## P4mm PbTiO3 (100) on top of I4/mmm KrF2 (112), lattice match 2
r²SCAN+rVV10 results
work per unit area to separate the interface into two free surfaces: 1.39 J/m^2
shortest interatomic distance across the interface: 2.01 angstrom
interface dipole: -4.06 eV

## P63/mmc CrSb(10-10) on P-4m2 Si3Ge(210) [diamond structure (310)]
r²SCAN+rVV10 results
shortest interatomic distance across the interface: 2.55 angstrom
interface dipole: 0.00526 eV

## WSi2N4/HfS2 bilayer
r²SCAN+rVV10 with HSE06 band edges results
conduction band lineup (WSi2N4 measured from HfS2): 1.95 eV

## Si0.96875Sn0.03125/Si0.21875Ge0.78125 on Si(001)
HSE06+SOC results
conduction band lineup (Si0.21875Ge0.78125 measured from Si0.96875Sn0.03125): 0.299 eV
valence band lineup (Si0.96875Sn0.03125 measured from Si0.21875Ge0.78125): -0.680 eV
calculated Eg(Si0.96875Sn0.03125): 0.971 eV
calculated Eg(Si0.21875Ge0.78125): 0.590 eV